Calculated properties

* crystalline CuTc–a-HfO2 interface, with 2 interfacial O atoms per nm²: r2SCAN meta-GGA (remark: a learned potential made the glass) work function of the parted electrode 5.270 eV, unrelaxed work of separation 2.114 J/m²